We ran r2SCAN+rVV10 on initially bare amorphous HfO2, after adsorbing 10.0 HCl per nm² (1.20 nm² cell) (remark: a rebuilt layer, which a real surface needn't reach; one patch of a glass that a learned potential made) and found that its mean Bader charge of added Cl bonded to 1 Hf is -0.65 e and its mean bonded Cl-Hf interatomic distance, added Cl attached to 1 Hf is 2.418 angstrom.

We ran harmonic transition-state theory on optB88-vdW//rev-vdW-DF2 on surface decomposition of COH* to CO* + H* on the Si termination of tetragonal-phase MoSi₂(112) (remark: the same calculation in rev-vdW-DF2 missed its lab check on barriers) and found that its log10 of the forward rate coefficient in s⁻¹ at 200 °C is 5.6, its log10 of the forward rate coefficient in s⁻¹ at 300 °C is 6.9, its log10 of the forward rate coefficient in s⁻¹ at 400 °C is 7.8 and its log10 of the reverse rate constant in s⁻¹ at 300 °C, per site at unit coverages is 1.4.

We ran harmonic transition-state theory on RPBE//rev-vdW-DF2 on HCl* dissociation to Cl* and H* on the Hf/N-terminated HfN(100) surface (remark: the program warned about an electronic state; probably too high; no saddle, as the path falls straight to the products; a reactant or product has no intact minimum) and found that its log10 of the reverse rate constant in s⁻¹ at 300 °C, per site at unit coverages is -9.2.

We ran a collision-limit estimate on ωB97M(2)//PBE0-D3(BJ) on the gas-phase reaction CoCp(CO)(NH3) → CoCp(NH3) + CO (remark: not checked against measurements; a ground state's spin is unsure) and found that its log₁₀ of the upper-bound high-pressure-limit rate coefficient in s⁻¹ at 200 °C is 3.1, its log₁₀ of the upper-bound high-pressure-limit rate coefficient in s⁻¹ at 300 °C is 5.6 and its log₁₀ of the upper-bound high-pressure-limit rate coefficient in s⁻¹ at 400 °C is 7.3.

When a fully strained (unrelaxed in-plane) epitaxial Nb layer on Re(0001) is calculated with r2SCAN+rVV10 (remark: this method missed its lab check on wetting), the formation energy per atom of monolayer 1 relative to the unstrained bulk metal (negative = wetting) is 0.06 eV, the energy change per atom on transferring metal from its unstrained bulk to monolayer 2 is 0.28 eV, the energy change per atom on transferring metal from its unstrained bulk to monolayer 3 is 0.27 eV, the energy per unit area to cover the bare substrate with one monolayer taken from the bulk metal is 0.15 J/m2, the cohesive energy per atom of the first monolayer on the substrate, including film–substrate bonding, vs. free atoms (positive = bound) is 6.70 eV and the subsurface burial energy of the first monolayer, per atom (negative if burial is favored) is 0.38 eV.

When Y on La's site in hexagonal La2O3 (P-3m1) (net spin 1 μB at charge +1 and 0 μB at charge 0) is calculated with HISS (remark: the host itself traps this carrier about as well; this method missed its lab check), the (+1/0) donor level above the valence band is 0.94 eV and the (+1/0) donor level below the conduction band is 4.95 eV.

We ran LAK on r2SCAN geometries on an O atom (bonded to 1 In, 1 Ga and 1 Zn; 2.77 Å from the defect) at an O vacancy holding one H (charge +1; as H on metal; the missing O was bonded to 4 In; nearest metals In at 2.1 Å, In at 2.3 Å, In at 2.3 Å, In at 2.5 Å and Ga at 3.5 Å) in amorphous In-Ga-Zn oxide (In:Ga:Zn = 3:1:2) (remark: such values missed their lab check; a learned potential made the glass) and found that its C_Q (e²qQ/h) of ¹⁷O is 5.02 MHz.

When a Hf atom (bonded to 6 O at 2.06 to 2.29 Å; 0.0 Å from the defect's centre; 2.0 Å into the amorphous HfO2 from the interface) at a regular Hf atom (as a self-trapping site) (charge -1; spin moment 1 μB; 2.0 Å into the amorphous HfO2 from the interface) in a stack of a-HfO₂ on a-SiO₂ is calculated with PBEsol ΔSCF on HSE06 geometries (remark: atoms' shifts narrowly missed their lab check; one small model of the interface; the mean of any spin-split line; includes a wider rearrangement of the stack; the frozen core made Hf's shifts 21% too large in test molecules), the ΔBE(Hf 4f) vs. the interior mean of defect-free amorphous HfO₂ is -0.73 eV.